Simulation summary

With r²SCAN+rVV10 with HSE06 band edges, we obtain for Cu(111) on top of CuGaSe2(101) (remark: this method failed a lab check: a barrier's change between two metals on one substrate) a Schottky barrier to the conduction band of 0.611 eV and a Schottky barrier to the valence band of 0.753 eV. In experiments on Cu on CuGaSe2, the Schottky barrier for holes is 0.6 eV (effective, ideality factor 3.0, I/V).
With r²SCAN+rVV10 with HSE06 band edges, we obtain for Ir(110) on top of BaAu2O4(112) (remark: this method failed a lab check: a barrier's change between two metals on one substrate) a Schottky barrier to the conduction band of 1.47 eV and a Schottky barrier to the valence band of 1.53 eV.
Calculations on Ti2GaC(10-10) on top of c-BN(110) with r²SCAN+rVV10 with HSE06 band edges (remark: this method failed a lab check: a barrier's change between two metals on one substrate) yield a Schottky barrier to the conduction band of 2.41 eV and a Schottky barrier to the valence band of 3.39 eV.
Calculations on MoSe2 monolayer contacted by Ta(111) with r²SCAN+rVV10 with HSE06 band edges (remark: this method failed a lab check: a barrier's change between two contacts, against spectra) yield a Schottky barrier to the conduction band of 0.726 eV and a Schottky barrier to the valence band of 1.08 eV.
With r²SCAN+rVV10 with HSE06 band edges, we obtain for Im-3m Ta(110) on I-42d AgGaSe2(101) (remark: this method failed a lab check: a barrier's change between two metals on one substrate) a Schottky barrier to the conduction band of 0.462 eV and a Schottky barrier to the valence band of 0.926 eV.
Calculations on Ag3Sn(001) on top of Si(100) with r²SCAN+rVV10 with HSE06 band edges (remark: this method failed a lab check: a barrier's change between two metals on one substrate) yield a Schottky barrier to the conduction band of 0.616 eV and a Schottky barrier to the valence band of 0.500 eV.
Calculations on LaOCl(001) covered by Bi(0001) with r²SCAN+rVV10 with HSE06 band edges yield a Schottky barrier to the conduction band of 2.09 eV.
With r²SCAN+rVV10 with HSE06 band edges, we obtain for YCu5(10-10) on top of cubic ZnS(110) (remark: this method failed a lab check: a barrier's change between two metals on one substrate) a Schottky barrier to the conduction band of 1.02 eV and a Schottky barrier to the valence band of 2.39 eV.
Calculations on the IrGe–SiGe(110) interface with r²SCAN with HSE06 band edges yield a Schottky barrier to the conduction band of 0.856 eV and a Schottky barrier to the valence band of 0.178 eV.
Calculations on ZrSi2(010) on top of orthorhombic SrZrO3(010) with r²SCAN+rVV10 with HSE06 band edges (remark: this method failed a lab check: a barrier's change between two metals on one substrate) yield a Schottky barrier to the conduction band of 1.09 eV and a Schottky barrier to the valence band of 4.21 eV.
With r²SCAN+rVV10 with HSE06 band edges, we obtain for NiGe(001) on top of CdTe(100) (remark: this method failed a lab check: a barrier's change between two metals on one substrate) a Schottky barrier to the conduction band of 0.643 eV and a Schottky barrier to the valence band of 0.648 eV.
Calculations on Al(110) on top of AgGaS2(101) with r²SCAN+rVV10 with HSE06 band edges (remark: this method failed a lab check: a barrier's change between two metals on one substrate) yield a Schottky barrier to the conduction band of 0.843 eV and a Schottky barrier to the valence band of 1.43 eV.